{"compound": "InGaZnO4 with an amorphous structure", "system": "Zn atom (bonded to 5 O; 3.13 Å from the defect) at interstitial H (charge +1; as a hydroxyl; nearest metals Ga at 2.5 Å, Ga at 2.6 Å, In at 2.6 Å, Ga at 2.9 Å and Zn at 3.1 Å)", "method": "LAK on r²SCAN geometries", "remark": "such values missed their lab check; a learned potential made the glass", "quadrupole coupling C_Q of ⁶⁷Zn [MHz]": 30.4}